Within optB88-vdW//rev-vdW-DF2, the reaction Ir(cod)(Cp)* → Ir(Cp)* + cod* on Ir(111) (cod: 1,5-cyclooctadiene) (remark: the same calculation in rev-vdW-DF2 missed its lab check; DFT didn't follow the whole path) is found to have an activation barrier from the adsorbed reactant of 1.75 eV and an energy of the transition state relative to the gas-phase reactant of 0.46 eV.
Within r2SCAN+rVV10//rev-vdW-DF2, the decomposition step of surface-bound cyclic CCCH2CHCHCCH2CH to cyclic CCCH2CHCHCCHCH plus adsorbed H on Rh(111) (remark: the same calculation in rev-vdW-DF2 missed its lab check; the slab's lower magnetic state isn't used) is found to have an activation barrier from the adsorbed reactant of 0.49 eV.
the dissociation of adsorbed Cp into adsorbed cyclo[CCHCHCHCH] and an adsorbed H atom on Mo(111) was studied in optB88-vdW//rev-vdW-DF2 (remark: the same calculation in rev-vdW-DF2 missed its lab check), where its activation barrier from the adsorbed reactant equals 1.03 eV.
Within r2SCAN+rVV10//rev-vdW-DF2, the decomposition of adsorbed AlH to Al and H adatoms over aluminum-terminated Al3Ti(110) (remark: the same calculation in rev-vdW-DF2 missed its lab check) is found to have an activation barrier from the adsorbed reactant of 0.77 eV.
the CH3OH* fragmentation step giving CH3* + OH* on a θ-CuAl2(001) slab terminated by Al was studied in r2SCAN+rVV10//rev-vdW-DF2 (remark: the same calculation in rev-vdW-DF2 missed its lab check), where its activation barrier from the adsorbed reactant equals 1.17 eV and its energy of the transition state relative to the gas-phase reactant equals 0.26 eV.
the reaction Al(C2H5)2(acac)* → Al(C2H5)(acac)* + C2H5* on Al/Ni-terminated NiAl(110) (acac: acetylacetonate) was studied in rev-vdW-DF2 (remark: this method missed its lab check), where its activation barrier from the adsorbed reactant equals 0.80 eV and its energy of the transition state relative to the gas-phase reactant equals -0.27 eV.
dissociation of surface-bound cyclo[C(CHCH3)CCHCHCH] into cyclo[C(CHCH3)CCCHCH]* and H* on NiSi2(111) terminated by Si was studied in rev-vdW-DF2 (remark: this method missed its lab check), where its activation barrier from the adsorbed reactant equals 1.45 eV.
the reaction SiCl3I* → SiCl3* + I* on Si-terminated CoSi2(111) was studied in RPBE//rev-vdW-DF2 (remark: the reactant is unbound in this method, so this means little), where its activation barrier from the adsorbed reactant equals 0.75 eV.